PBE+D3 gives Zn3Cd2S3Se2 (space group Cm) (remark: doubtful: it includes the strain energy of another functional's geometry) an energy of mixing from Cd5S3Se2 and Zn5S3Se2 in the Cm structure of 7.928 meV/atom.
revPBE+D3(BJ) predicts that Zn4CdS3Se2 (space group Cm) (remark: doubtful: it includes the strain energy of another functional's geometry) has an energy of mixing from Cd5S3Se2 and Zn5S3Se2 in the Cm structure of 6.609 meV/atom.